Computed values

Q: What does PET-OMat-S (machine-learned potential) give for Ge3SnSe2Te2 in P4mm (+1.6% uniaxial strain along [110], other dimensions held)?
A: The strain energy Es is 2.281 meV atom⁻¹ and the uniaxial tensile stress (negative in compression) is 1.672 GPa.

Task: estimate the rev-vdW-DF2 result for monoclinic Pb7SnSe4Te4 in Pm (under biaxial strain of -2.4% in the (010) plane, other dimensions fixed).
Answer: strain energy Es 12.99 meV atom⁻¹ and mean biaxial stress (tension positive) -2.888 GPa

Task: estimate the SevenNet-0 (machine-learned potential) result for monoclinic intermetallic Y3Cu2Pd2Ga4 in Cm ((001)-plane biaxial strain: +1.5%).
Answer: strain energy Es 1.805 meV atom⁻¹ and mean biaxial stress (tension positive) 1.032 GPa

Task: estimate the SevenNet-0 (machine-learned potential) result for cotunnite hafnium oxide ((001)-plane biaxial strain: -3%).
Answer: strain energy Es 21.54 meV atom⁻¹ and mean biaxial stress (tension positive) -11.82 GPa

Task: estimate the DFT (PBEsol) result for tetragonal intermetallic Fe7Sn in I4/mmm (-1% axial strain in the [001] direction).
Answer: strain energy Es 0.520 meV atom⁻¹ and uniaxial tensile stress (negative in compression) -0.908 GPa

Q: What does PET-OMAD-S (machine-learned potential) give for wurtzite gallium arsenide in P63mc (under +1.8% shear between [0001] and [1-100])?
A: The strain energy Es is 0.721 meV atom⁻¹ and the τ is 0.559 GPa.

Task: estimate the r2SCAN meta-GGA result for monoclinic Hg3CdZnS2Te3 in Pm (under biaxial strain of +1% in the (001) plane, other dimensions fixed).
Answer: strain energy Es 1.761 meV atom⁻¹ and mean biaxial stress (tension positive) 1.006 GPa

Task: estimate the r2SCAN meta-GGA result for orthorhombic silver palladium oxide (Ag2PdO2) in Immm ((010)-plane biaxial strain: -1%).
Answer: strain energy Es 1.456 meV atom⁻¹ and mean biaxial stress (tension positive) -1.548 GPa